Calculations on LiRuBr₆ [R-3] with GGA-PBEsol (remark: not the ground state; doubtful) yield a bulk modulus K of 26 GPa.
Calculations on AgSn₂Sb [R-3m] with GGA-PBEsol yield a bulk modulus K of 62 GPa.
With GGA-PBEsol, we obtain for Cu₂CdGeSTe₃ [Cm] a bulk modulus K of 58 GPa.
With PET-OMAD-S (machine-learned potential), we obtain for BeMgSn₂As₄ [I-42m] a bulk modulus K of 56 GPa.